DFT results

crystal; symmetry; system; method; remark; result
BaZnAlSi2; I-4m2; -; MS0; -; DOS near EF (about ±0.2 eV) 0.350 states/eV per atom
L12 Ni3In; -; substitutional tin impurity at the indium site (Sn_In), 1 in every 8 substituted; DFT (PBEsol); -; "DOS near EF (about ±0.4 eV) 1.144 states/eV per atom; DOS spin polarization near EF -23.67 %; total magnetic moment per cell 4.801 μ_B; highest spin moment of any atom 0.220 μ_B"
Y2RuFe3; P63/mmc; (10-10) facet, 4.4 Å thin film; DFT (PBEsol); -; workfunction 2.92 eV
TaPt; P4/mmm; (101) facet, 4.6 Å thin film; r2SCAN+SOC; -; workfunction 4.75 eV
Sc2Ti2Ni7Pd5; I-42m; -; MACE-MPA-0 (machine-learned potential); -; ΔHf -0.53 eV per atom
SrMg6La5; -; slab cut parallel to the (001) plane, film thickness ~8 Å, {110}-oriented with respect to the parent cubic axes, Lu in place of the outermost La; MVS; -; workfunction 3.51 eV
PtAg3; Pm-3m; (311) surface, 4.8 Å film; optB88-vdW; doubtful; workfunction 4.63 eV
Hf3SnN2; P63/mmc; -; HSE06 hybrid DFT; -; DOS near EF (about ±0.4 eV) 0.228 states/eV per atom